Crystal & Case & Method & Remark & Electric quadrupole coupling constant C_Q of the O-17 nucleus [MHz] \\
\hline
amorphous In-Ga-O with In:Ga = 2:1 & O atom (bonded to 1 In and 2 Ga; 3.75 Å from the defect) at an O vacancy (charge 0; the missing O was bonded to 2 In and 1 Ga; nearest metals Ga at 1.6 Å, In at 1.9 Å, In at 2.6 Å, Ga at 3.1 Å and In at 3.6 Å) & HSE06 on r2SCAN geometries & such values missed their lab check; a learned potential made the glass; the sign means little, as η is near 1 & 4.60 \\
In2O3 in the amorphous state & O atom (bonded to 4 In; 2.49 Å from the defect) at two interstitial H from a split H2 (charge 0; as one H on metal and a hydroxyl; the metals nearest to either H are In at 1.9 Å, In at 2.1 Å, In at 2.6 Å, In at 2.6 Å and In at 3.1 Å) & HSE06 on r2SCAN geometries & such values missed their lab check; a learned potential made the glass; includes a lasting rearrangement of the glass & -0.88 \\
amorphous In-Ga-Zn oxide (In:Ga:Zn = 2:3:1) & O atom (bonded to 1 In and 2 Ga; 2.82 Å from the defect) at interstitial H (charge -1; as a hydroxyl; nearest metals Ga at 2.4 Å, Zn at 2.6 Å, In at 2.8 Å, Ga at 3.0 Å and Ga at 3.1 Å) & HSE06 on r2SCAN geometries & such values missed their lab check; a learned potential made the glass; metals trap two of the electrons, and in HSE06 such forms are almost never as stable as charge +1; includes a lasting rearrangement of the glass & 3.73 \\
amorphous Ga-Zn oxide (Ga:Zn = 1:5) & O atom (bonded to 1 Ga and 2 Zn; 2.85 Å from the defect) at interstitial H (charge -1; as H on metal; nearest metals Zn at 1.5 Å, Zn at 2.0 Å, Zn at 2.7 Å, Zn at 2.8 Å and Zn at 3.0 Å) & LAK on r2SCAN geometries & such values missed their lab check; a learned potential made the glass; usually not the lowest form at this charge & 4.91 \\
amorphous mixed oxide of indium, gallium and zinc in the atomic proportions 1:4:1 & O atom (bonded to 1 In and 2 Ga; 2.74 Å from the defect) at interstitial H (charge -1; as H on metal; nearest metals Zn at 1.7 Å, In at 1.8 Å, Ga at 2.8 Å, Ga at 2.9 Å and Ga at 3.4 Å) & HSE06 on r2SCAN geometries & such values missed their lab check; a learned potential made the glass; usually not the lowest form at this charge & 5.30 \\
amorphous mixed oxide of indium, gallium and zinc in the atomic proportions 10:1:1 & O atom (bonded to 1 In and 2 Ga; 2.76 Å from the defect) at an O vacancy holding two H (charge +2; as one H on metal and a hydroxyl; the missing O was bonded to 2 Ga and 1 Zn; nearest metals Ga at 1.8 Å, Zn at 1.9 Å, Ga at 2.8 Å, Ga at 3.2 Å and In at 3.5 Å) & HSE06 on r2SCAN geometries & such values missed their lab check; a learned potential made the glass & 6.66 \\
amorphous In-Ga-O with In:Ga = 1:5 & O atom (bonded to 1 In and 2 Ga; 3.40 Å from the defect) at an O vacancy holding two H (charge +2; as one H on metal and a hydroxyl; the missing O was bonded to 3 Ga; nearest metals Ga at 1.9 Å, Ga at 1.9 Å, Ga at 3.1 Å, Ga at 3.8 Å and Ga at 3.9 Å) & HSE06 on r2SCAN geometries & such values missed their lab check; a learned potential made the glass & 6.72 \\
amorphous Ga-Zn oxide (Ga:Zn = 2:1) & O atom (bonded to 3 Ga; 2.82 Å from the defect) at an O vacancy with one H 3.4 Å away (charge +1; as H on metal; the missing O was bonded to 2 Ga and 1 Zn; the metals nearest to the vacant site are Ga at 1.7 Å, Ga at 2.0 Å, Zn at 2.1 Å, Ga at 3.3 Å and Zn at 3.4 Å) & HSE06 on r2SCAN geometries & such values missed their lab check; a learned potential made the glass & 5.59 \\